Crystal	Space group	System	Functional	Result
W8Mo5Te26	Ama2	V_Te^0 center, Te-rich conditions	r2SCAN+rVV10	defect formation energy 2.65 eV
AgMnAsO4	Pnma	-	r2SCAN+U+rVV10	calculated density 5.76 g cm⁻³; energy above the convex hull of competing phases 24 meV per atom